Computed values

## MoSSe (P-6m2), -2.25% biaxial strain in the (0001) plane
GFN1-xTB (tight binding) results
remark: doubtful: it relaxed to a cell whose proportions differ from the given one's by over 8%
reciprocal of the direction-averaged inverse hole effective mass: 1.541 mₑ
energy relative to the unstrained structure: 10.56 meV atom⁻¹
avg. in-plane stress (+ = tension): -4.107 GPa

## Ge3Sn (P-4m2)
MACE-MPA-0 (machine-learned potential) results
cell volume per atom: 26.1 A^3/atom